{"formula": "Y3Ni4Zn2", "sg": "Amm2", "xc": "r²SCAN", "Im ε_inter at ħω = 0.5 eV": 73, "Im ε_inter at ħω = 0.75 eV": 48, "Im ε_inter at ħω = 1 eV": 38, "Im ε_inter at ħω = 1.25 eV": 33, "Im ε_inter at ħω = 1.5 eV": 24, "Im ε_inter at ħω = 2 eV": 19}
{"formula": "Ag₆La₅Sc", "sg": "Immm", "xc": "r²SCAN", "5d-projected electron count per La site in the occupied bands": 2.3, "La 5d-band center vs. E_F (occupied states) [eV]": -1.71, "4f-projected electron count per La site in the occupied bands": 0.2, "La 4f-band center vs. E_F (occupied states) [eV]": -1.51, "3d-projected electron count per Sc site in the occupied bands": 1.7, "Sc 3d-band center vs. E_F (occupied states) [eV]": -1.55}
{"formula": "Ca₂Se₄Zr", "sg": "Pbam", "xc": "r²SCAN+rVV10 shifted to the HSE06 gap", "refractive index n (λ → ∞)": 2.67, "electronic contribution to the dielectric constant": 7.15, "RI at 589 nm": 3.19, "Δn(λ → ∞)": 0.135, "589 nm birefringence": 0.695, "direct absorption onset at α = 1 μm⁻¹ [eV]": 1.96}
{"formula": "BeCl₄InK", "sg": "P2₁/m", "xc": "HSE", "computed VBM–CBM gap [eV]": 4.80}
{"formula": "AgAs₄La₂Rh₃", "sg": "P4̄m2", "xc": "r²SCAN", "mean Bader charge on lanthanum atoms [e]": 1.61, "mean Bader charge on rhodium atoms [e]": -0.51, "mean Bader charge on silver atoms [e]": -0.06, "mean Bader charge on arsenic atoms [e]": -0.41}
{"formula": "Ba3La3MgSe8", "sg": "R-3m", "xc": "r²SCAN+rVV10", "mean atomic volume [Å^3/atom]": 32.6}
{"formula": "Ti2AuZn", "sg": "Pmmm", "xc": "r²SCAN", "average titanium spin moment with its induced spin polarisation included [μB]": 0.99}
{"formula": "Co₂Sc₃Sn₄", "sg": "C2/m", "xc": "r²SCAN", "largest spin magnetic moment in an atom-centered sphere [μB]": 1.37}